DFT results

Formula  Space group  System  lab value  Functional  Remark  Result
Ga2AlP2As  P3m1  -  -  MACE-MPA-0 (machine-learned potential)  -  volume 21.7 A^3/atom
Li4Zn4AsP3  P-43m  -  -  PBEsol  doubtful  low-frequency dielectric constant 15.7
L12-ordered Au3Ag  -  -  -  r2SCAN  -  theoretical band-gap energy 0.00 eV
defect chalcopyrite CdGa2Te4  I-4  -  -  HSE06@PBE  -  theoretical smallest valence-to-conduction band gap at the same k-point 1.855 eV
delafossite CuGaO2  -  +3.6% axial strain along [0001] at fixed cross-section  -  LDA  -  electron effective mass 0.42 m_0
TaRhW2  P4/mmm  -  -  r2SCAN  -  density of states N(E) averaged over approximately EF ± 0.2 eV 0.884 states/eV per atom; ⟨vF⟩ 4.207 10⁵ m/s; direction-averaged ωp 6.134 eV; Drude ħω_p (ab-plane component) 6.450 eV; Drude ħω_p (c-axis component) 5.448 eV; direction-averaged ρλ 7.261 10⁻¹⁶ Ω m²
GaAl2PN2  Cm  -  -  PET-OMAD-S (machine-learned potential)  -  ΔEf -0.78 eV atom⁻¹
Li2PtAl  F-43m  -  -  r2SCAN  -  density of states N(E) averaged over approximately EF ± 0.2 eV 0.327 states/eV per atom; ⟨vF⟩ 9.069 10⁵ m/s
Nb3TaN4  P-6m2  -  -  PET-OMat-S (machine-learned potential)  -  VRH shear modulus G 177.0 GPa; VRH Young's modulus 450.8 GPa; c11 555.9 GPa; c12 233.1 GPa; c13 197.2 GPa; c33 614.6 GPa
MgSnO2  P-4m2  on the lattice of MgZnO2  -  PBE  -  density of states N(E) averaged over approximately EF ± 0.2 eV 0.138 states/eV per atom
MoWAl6  P4/mmm  -  -  SevenNet-l3i5 (machine-learned potential)  -  volume 15.1 A^3/atom
cubic antiperovskite La3AlN  -  -  -  MACE-MPA-0 (machine-learned potential)  -  bulk modulus 64 GPa
rock-salt CaSe  Fm-3m  -  smallest direct gap 4.9 eV (NaCl structure, 2 K, at X)  HSE06@PBE  -  theoretical smallest valence-to-conduction band gap at the same k-point 4.122 eV
W2VN3  P-6m2  -  -  RPBE  -  ΔEf -0.51 eV atom⁻¹
InAl3As4  P-43m  -  -  PET-OMat-S (machine-learned potential)  -  κl,avg (300 K) 24.32 W/m-K; orientation-averaged phonon thermal conductivity at room temperature for isotopically pure material 24.37 W/m-K
iron pyrite (FeS2)  -  10 GPa  -  PBEsol  doubtful: the gap is so narrow that the bands may be inverted  direction-averaged hole mass mh (harmonic mean) 1.556 m_0
TiHfCO  P4/mmm  -  -  SevenNet-0 (machine-learned potential)  -  volume 11.2 A^3/atom
GaBAs2  P-4m2  +2% (001) biaxial strain  -  LDA  -  theoretical band-gap energy 0.52 eV
L12 ZrAl3  -  -  -  PBE  -  bulk modulus 103 GPa
CsHgBr3  Pm-3m  -  -  PBEsol  -  aggregate compressional wave velocity VP 2.740 km s⁻¹; transverse acoustic velocity vT in polycrystalline form 1.320 km s⁻¹; Debye temperature from elastic constants 136.4 K
LaB6  Pm-3m  -  highest zone-centre phonon 1256 cm⁻¹ (single crystal, A1g mode, highest of the Raman-active modes, Raman scattering)  PBEsol  without LO-TO splitting  top zone-centre optical mode 1293 cm⁻¹
LaNi2P2  I4/mmm  -  -  revPBE  -  density of states N(E) averaged over approximately EF ± 0.2 eV 0.369 states/eV per atom
MgZnO2  P3m1  +1% (0001) biaxial strain  -  PBEsol  -  volume 11.9 A^3/atom
TaNbSi4  P4/mmm  -  -  optB88-vdW  -  density of states N(E) averaged over approximately EF ± 0.2 eV 0.283 states/eV per atom